Calculations on Ta2SbO6F3 in P-3c1 with hybrid DFT (HSE06) yield a computed direct band gap of 5.81 eV.

With DFT (r2SCAN), we obtain for the (010) surface of nickel trialuminide in Cmcm, no. 63 (NSP calculation) a work function Φ of 4.4 eV.